DFT (r2SCAN) run on double perovskite Cs₂NaInF₆ (remark: without LO-TO splitting) finished: top optical phonon = 479 cm-1
DFT (PBEsol) run on O6 Ti1 V3 (R3) (remark: doubtful; without LO-TO splitting) finished: top optical phonon = 611 cm-1
MACE-MPA-0 (machine-learned potential) run on ordered In₀.₂₅Al₀.₇₅P₀.₇₅As₀.₂₅ (Pm), at the lattice parameters of GaAl₃P₃As (remark: without LO-TO splitting) finished: top optical phonon = 451 cm-1
DFT (PBEsol) run on Ag3 Au1 In1 Sn1 (P3m1) (remark: without LO-TO splitting) finished: top optical phonon = 142 cm-1
rVV10 run on Hf1 Sn2 Te6 (C2/m), at the lattice parameters of Sn₂TiTe₆ (remark: without LO-TO splitting) finished: top optical phonon = 157 cm-1
PET-OMat-S (machine-learned potential) run on ordered SrAs₀.₂₅P₂.₇₅ (P1), at the lattice parameters of Ba₄AsP₁₁ (remark: without LO-TO splitting) finished: top optical phonon = 427 cm-1
DFT (PBEsol) run on Al2 B1 In1 N4 (P4̄2m), at 2.5 GPa (remark: without LO-TO splitting) finished: top optical phonon = 740 cm-1
DFT (PBEsol) run on ordered Cs₂MgPbAs₁.₅P₀.₅ (Fmm2), at the lattice parameters of Cs₄Mg₂Cd₂As₃P (remark: without LO-TO splitting) finished: top optical phonon = 237 cm-1
DFT-LDA run on H2 I1 La1 (P3̄m1), strained +1.8% in shear between [112̄0] and [0001] (remark: without LO-TO splitting) finished: top optical phonon = 1071 cm-1
PET-OMat-S (machine-learned potential) run on ordered Mg₀.₂Cd₀.₈S₀.₄Se₀.₆ (Imm2) (remark: without LO-TO splitting) finished: top optical phonon = 313 cm-1
DFT (PBEsol) run on Ca1 Se4 Sn1 Tl2 (I4̄2m) (remark: without LO-TO splitting) finished: top optical phonon = 231 cm-1
MACE-MPA-0 (machine-learned potential) run on chalcopyrite CdSiAs2 (I-42d), +3% shear strain between [110] and [001] (remark: without LO-TO splitting) finished: top optical phonon = 343 cm-1
DFT (PBEsol) run on Ga1 Hg3 Sr1 (I4mm), uniaxially strained by +0.75% along [100] (remark: without LO-TO splitting) finished: top optical phonon = 180 cm-1
DFT (PBEsol) run on Sc1 V5 (Cmmm), at the lattice parameters of ScMo₅ (remark: without LO-TO splitting) finished: top optical phonon = 242 cm-1
SevenNet-0 (machine-learned potential) run on Al2 Co3 Sc1 (P4/mmm) (remark: without LO-TO splitting) finished: top optical phonon = 370 cm-1
PET-MAD-S 1.6 (machine-learned potential) run on Ba1 Na4 Sb2 (R3̄m), at the lattice parameters of Na₄BaAs₂ (remark: without LO-TO splitting) finished: top optical phonon = 253 cm-1